Simulation summary

We ran PET-OMat-S (machine-learned potential) on monoclinic scandium carbide (ScC₂) [C2/c] and found that its bulk modulus is 97 GPa. When orthorhombic chromium iron silicide (CrFe₂Si₃) [Cmmm] is calculated with GGA-PBEsol, the bulk modulus is 172 GPa.